| Compound | System | Theory | Remark | Result |
|---|---|---|---|---|
| bare W(110) | Pt atom (in C8H13Pt; bonded to 4 C, and to 4 W of the surface) of reacted Pt(MeCp)Me3 (split into C8H13Pt (on W) and CH3 (on W)), coverage 0.88 per nm² | r²SCAN+rVV10 | other products may be lower | minimum bond distance r_min(Pt–C) 2.12 Å; largest bond length d(Pt–C) 2.31 Å; shortest Pt(adsorbate)–W(surface) bond length 2.65 Å; longest Pt–W bond length to the surface 3.25 Å; height along the surface normal, measured from the adsorbate-free slab's topmost heavy atom 2.1 Å |
| uncovered (0001) face of ruthenium | Pt atom (in C9H15Pt; bonded to 8 C) of the adsorbed product of the step Pt(MeCp)Me3 → C9H15Pt* + H* (Pt(MeCp)Me3 dissociates at a C-H bond of the ring's methyl), surface coverage 0.99 nm⁻² | r²SCAN+rVV10 | the product may have lower forms | minimum bond distance r_min(Pt–C) 2.04 Å; largest bond length d(Pt–C) 2.48 Å; height along the surface normal, measured from the adsorbate-free slab's topmost heavy atom 4.3 Å |